DFT results

At the ωB97X-D3(BJ) level, gaseous TeMe(NEt2)⁻ (doublet, in loosely held pieces, anion of: (diethylamido)(methyl)tellurium) shows a Te-C distance (min.) of 2.164 Å and a Te–N interatomic distance of 4.478 Å.